crystal & system & theory & remark & result \\
\hline
amorphous In-Ga oxide (In:Ga = 1:1) & O atom (neighbours Ga at 1.81 Å (which has 4 O), In at 2.12 Å (5 O), In at 2.12 Å (6 O)), defect-free, quenched sample 2, rearranged to a lower form, 1 eV broadening, energy scale calibrated to ZnO's measured peak & LAK with a full core hole on r2SCAN geometries & not checked against measurements; a learned potential made the glass & cross section at the 1st of 4 maxima in the O K-edge NEXAFS spectrum 0.94 Mb; oxygen K-edge photoabsorption cross section at peak 2 of 4 0.89 Mb; O K-edge XANES peak cross-section (peak 3 of 4) 0.41 Mb; cross section at the 4th of 4 maxima in the O K-edge XANES 0.45 Mb \\
amorphous In-Ga-Zn oxide (In:Ga:Zn = 1:3:2) & O atom (neighbours Ga at 1.86 Å (which has 5 O), Ga at 1.87 Å (4 O), In at 2.18 Å (5 O)), defect-free, quenched sample 3, 1 eV broadening, energy scale calibrated to ZnO's measured peak & r2SCAN with half a core hole & not checked against measurements; a learned potential made the glass & cross section at the 1st of 4 maxima in the O K-edge NEXAFS spectrum 1.01 Mb; oxygen K-edge photoabsorption cross section at peak 2 of 4 0.84 Mb; O K-edge XANES peak cross-section (peak 3 of 4) 0.79 Mb; cross section at the 4th of 4 maxima in the O K-edge XANES 0.43 Mb \\
low-density a-InGaZnO4 (ρ = 5.53 g/cm³) & O atom (neighbours Ga at 1.80 Å (which has 4 O), Zn at 2.06 Å (4 O), In at 2.17 Å (6 O)), sample 1, generated by quenching, no defect introduced, smeared by 1 eV, energy axis anchored to the peak position measured for ZnO & r2SCAN with a full core hole & not checked against measurements; a learned potential made the glass & cross section at the 1st of 3 maxima in the O K-edge NEXAFS spectrum 1.05 Mb; oxygen K-edge photoabsorption cross section at peak 2 of 3 0.56 Mb; O K-edge XANES peak cross-section (peak 3 of 3) 0.45 Mb \\
a-InGaZnO (In:Ga:Zn = 3:1:2) & O atom (neighbours Zn at 1.97 Å (which has 4 O), In at 2.10 Å (6 O), In at 2.25 Å (6 O), In at 2.60 Å (6 O)), sample 3, generated by quenching, no defect introduced, smeared by 1 eV, energy axis anchored to the peak position measured for ZnO & LAK with a full core hole on r2SCAN geometries & not checked against measurements; a learned potential made the glass & cross section at the 1st of 2 maxima in the O K-edge NEXAFS spectrum 0.99 Mb; oxygen K-edge photoabsorption cross section at peak 2 of 2 0.82 Mb \\
a-InGaZnO (In:Ga:Zn = 3:1:1) & O atom (neighbours In at 2.09 Å (which has 6 O), In at 2.14 Å (6 O), In at 2.18 Å (6 O), In at 2.48 Å (5 O)), sample 4, generated by quenching, no defect introduced, smeared by 1 eV, energy axis anchored to the peak position measured for ZnO & r2SCAN with half a core hole & not checked against measurements; a learned potential made the glass & cross section at the 1st of 2 maxima in the O K-edge NEXAFS spectrum 0.83 Mb; oxygen K-edge photoabsorption cross section at peak 2 of 2 1.02 Mb \\
a-InGaZnO (In:Ga:Zn = 4:2:3) & O atom (neighbours Zn at 1.93 Å (which has 4 O), Zn at 2.01 Å (4 O), In at 2.17 Å (6 O), In at 2.24 Å (6 O)), sample 1, generated by quenching, no defect introduced, smeared by 1 eV, energy axis anchored to the peak position measured for ZnO & r2SCAN with a full core hole & not checked against measurements; a learned potential made the glass & cross section at the 1st of 2 maxima in the O K-edge NEXAFS spectrum 0.94 Mb; oxygen K-edge photoabsorption cross section at peak 2 of 2 1.01 Mb \\
amorphous In-Ga-Zn oxide (In:Ga:Zn = 2:1:1) & O atom (neighbours Ga at 1.89 Å (which has 4 O), In at 2.11 Å (6 O), Zn at 2.14 Å (4 O), In at 2.25 Å (6 O); 3.95 Å from the defect) at an O vacancy (charge +2; the missing O was bonded to 2 In, 1 Ga and 1 Zn; nearest metals Zn at 2.2 Å, Ga at 2.4 Å, In at 2.4 Å, In at 2.6 Å and Zn at 3.5 Å), 1 eV broadening, energy scale calibrated to ZnO's measured peak & r2SCAN with half a core hole & not checked against measurements; a learned potential made the glass & cross section at the 1st of 4 maxima in the O K-edge NEXAFS spectrum 0.92 Mb; oxygen K-edge photoabsorption cross section at peak 2 of 4 1.14 Mb; O K-edge XANES peak cross-section (peak 3 of 4) 1.04 Mb; cross section at the 4th of 4 maxima in the O K-edge XANES 0.67 Mb \\
a-InGaZnO (In:Ga:Zn = 2:1:2) & O atom (neighbours Zn at 2.10 Å (which has 6 O), In at 2.11 Å (6 O), In at 2.20 Å (5 O), In at 2.28 Å (6 O)), sample 4, generated by quenching, no defect introduced, smeared by 1 eV, energy axis anchored to the peak position measured for ZnO & LAK with a full core hole on r2SCAN geometries & not checked against measurements; a learned potential made the glass & cross section at the 1st of 5 maxima in the O K-edge NEXAFS spectrum 0.82 Mb; oxygen K-edge photoabsorption cross section at peak 2 of 5 0.79 Mb; O K-edge XANES peak cross-section (peak 3 of 5) 0.70 Mb; cross section at the 4th of 5 maxima in the O K-edge XANES 0.75 Mb; cross section at the 5th of 5 maxima in the O K-edge XANES 0.32 Mb \\
a-InGaZnO (In:Ga:Zn = 4:1:1) & O atom (neighbours Ga at 1.84 Å (which has 4 O), Zn at 1.87 Å (4 O), In at 2.15 Å (5 O)), sample 4, generated by quenching, no defect introduced, smeared by 1 eV, energy axis anchored to the peak position measured for ZnO & r2SCAN with half a core hole & not checked against measurements; a learned potential made the glass & cross section at the 1st of 4 maxima in the O K-edge NEXAFS spectrum 0.99 Mb; oxygen K-edge photoabsorption cross section at peak 2 of 4 0.96 Mb; O K-edge XANES peak cross-section (peak 3 of 4) 0.93 Mb; cross section at the 4th of 4 maxima in the O K-edge XANES 0.55 Mb \\
a-InGaZnO (In:Ga:Zn = 1:2:1) & O atom (neighbours Ga at 1.85 Å (which has 4 O), Ga at 1.89 Å (4 O), Ga at 1.91 Å (5 O)), sample 1, generated by quenching, no defect introduced, smeared by 1 eV, energy axis anchored to the peak position measured for ZnO & r2SCAN with a full core hole & not checked against measurements; a learned potential made the glass & cross section at the 1st of 2 maxima in the O K-edge NEXAFS spectrum 1.05 Mb; oxygen K-edge photoabsorption cross section at peak 2 of 2 1.29 Mb \\
a-InGaZnO (In:Ga:Zn = 10:1:1) & O atom (neighbours Ga at 1.92 Å (which has 5 O), In at 2.12 Å (5 O), In at 2.22 Å (5 O), In at 2.43 Å (6 O)), sample 2, generated by quenching, no defect introduced, smeared by 1 eV, energy axis anchored to the peak position measured for ZnO & r2SCAN with a full core hole & not checked against measurements; a learned potential made the glass & cross section at the 1st of 2 maxima in the O K-edge NEXAFS spectrum 0.96 Mb; oxygen K-edge photoabsorption cross section at peak 2 of 2 0.79 Mb \\
amorphous In-Ga-Zn oxide (In:Ga:Zn = 5:1:6) & O atom (neighbours Zn at 1.87 Å (which has 4 O), In at 2.03 Å (5 O), In at 2.14 Å (6 O); 2.9 Å from the defect) at an O vacancy (charge +2; the missing O was bonded to 2 In and 1 Ga; nearest metals In at 2.2 Å, Ga at 2.5 Å, Zn at 3.2 Å, Zn at 3.3 Å and In at 3.3 Å), 1 eV broadening, energy scale calibrated to ZnO's measured peak & r2SCAN with half a core hole & not checked against measurements; a learned potential made the glass; includes a lasting rearrangement of the glass & cross section at the 1st of 3 maxima in the O K-edge NEXAFS spectrum 0.98 Mb; oxygen K-edge photoabsorption cross section at peak 2 of 3 0.83 Mb; O K-edge XANES peak cross-section (peak 3 of 3) 0.57 Mb \\
a-InGaZnO (In:Ga:Zn = 2:2:1) & O atom (neighbours Zn at 1.95 Å (which has 4 O), In at 2.11 Å (5 O), In at 2.16 Å (6 O), In at 2.24 Å (6 O)), sample 3, generated by quenching, no defect introduced, smeared by 1 eV, energy axis anchored to the peak position measured for ZnO & r2SCAN with half a core hole & not checked against measurements; a learned potential made the glass & cross section at the 1st of 4 maxima in the O K-edge NEXAFS spectrum 1.06 Mb; oxygen K-edge photoabsorption cross section at peak 2 of 4 1.03 Mb; O K-edge XANES peak cross-section (peak 3 of 4) 0.92 Mb; cross section at the 4th of 4 maxima in the O K-edge XANES 0.52 Mb \\
amorphous In-Zn mixed oxide with a molar In-to-Zn ratio of 1:3 & O atom (neighbours Zn at 1.92 Å (which has 4 O), Zn at 1.93 Å (4 O), Zn at 1.96 Å (4 O), Zn at 2.02 Å (5 O)), sample 1, generated by quenching, no defect introduced, smeared by 1 eV, energy axis anchored to the peak position measured for ZnO & r2SCAN with a full core hole & not checked against measurements; a learned potential made the glass & cross section at the 1st of 3 maxima in the O K-edge NEXAFS spectrum 0.94 Mb; oxygen K-edge photoabsorption cross section at peak 2 of 3 0.94 Mb; O K-edge XANES peak cross-section (peak 3 of 3) 0.76 Mb \\
am-Ga2O3 & O atom (of a hydroxyl; neighbours Ga at 2.00 Å (which has 6 O), Ga at 2.00 Å (5 O), Ga at 2.32 Å (5 O); H at 1.006 Å; 1.01 Å from the defect) at interstitial H (charge +1; as a hydroxyl; nearest metals Ga at 2.4 Å, Ga at 2.5 Å, Ga at 2.6 Å, Ga at 2.6 Å and Ga at 2.7 Å), smeared by 1 eV, energy axis anchored to the peak position measured for ZnO & r2SCAN with half a core hole & not checked against measurements; a learned potential made the glass & cross section at the 1st of 2 maxima in the O K-edge NEXAFS spectrum 0.98 Mb; oxygen K-edge photoabsorption cross section at peak 2 of 2 1.31 Mb \\
a-InGaZnO (In:Ga:Zn = 1:1:2) & O atom (of a hydroxyl; neighbours Ga at 1.94 Å (which has 4 O), Zn at 2.05 Å (4 O), Zn at 2.21 Å (5 O); H at 0.998 Å; 1.0 Å from the defect) at interstitial H (charge +1; as a hydroxyl; nearest metals Ga at 2.4 Å, Zn at 2.5 Å, Zn at 2.6 Å, Zn at 2.8 Å and Ga at 2.9 Å), smeared by 1 eV, energy axis anchored to the peak position measured for ZnO & r2SCAN with a full core hole & not checked against measurements; a learned potential made the glass & cross section at the 1st of 2 maxima in the O K-edge NEXAFS spectrum 1.47 Mb; oxygen K-edge photoabsorption cross section at peak 2 of 2 0.30 Mb \\